According to DFT (PBEsol), Co2AlSi2 (P-3m1) (+1.5% biaxial strain in the (10-10) plane, other dimensions held) has a calculated E_gap of 0.00 eV.